Calculated properties

Task: estimate the hybrid DFT (HSE06) result for KRe3O2N4 [Cm].
Answer: computed band gap 1.13 eV

Task: estimate the DFT (r2SCAN) result for YRh2 [Fd-3m].
Answer: density ρ 9.28 g/cm³, atomization energy per atom 5.77 eV per atom and D(E_F) 0.48 per eV per atom